Calculated properties

Calculations on RbCrP2O5S2 (C2) with DFT-r2SCAN yield a site moments (Cr) of 2.46 μB.

Calculations on PtAg2 (P-3m1) with DFT-r2SCAN yield a permittivity at 633 nm (ε1) of -9.3 and a permittivity at 633 nm (ε2) of 12.

Calculations on orthorhombic Sc$_{4}$Se$_{6}$Y (Cmcm, #63) with DFT-r2SCAN yield a resistivity times mean free path along worst axis of 189 ×10⁻¹⁶ Ω m².

With DFT-r2SCAN, we obtain for LuBiO4 (I41/a) a distance to the next valence band of 0.00 eV.

With r2SCAN+rVV10, we obtain for orthorhombic CsCuK$_{2}$S$_{2}$ (Pnnm, #58) a mean Bader charge (Cs) of 0.76 e, a mean Bader charge (K) of 0.80 e, a mean Bader charge (Cu) of 0.17 e and a mean Bader charge (S) of -1.26 e.

With r2SCAN+U, we obtain for triclinic FeMn$_{23}$O$_{32}$ (P$\bar{1}$, #2) an energy of formation of -2.04 eV/atom.

With r2SCAN+rVV10, we obtain for cubic AsK$_{3}$S$_{3}$ (P2$_{1}$3, #198) a shear modulus of 10.2 GPa, a Young's modulus of 26.1 GPa, a Poisson ratio of 0.28, a density of 2.39 g/cm³, a hydrostatic bulk modulus of 19.8 GPa and a universal anisotropy index of 0.00.

Calculations on monoclinic C$_{15}$H$_{17}$NO$_{4}$ (P2$_{1}$, #4) with r2SCAN+rVV10 yield an energy above hull of 197 meV/atom, a cohesive energy of 4.88 eV/atom and a density of 1.41 g/cm³.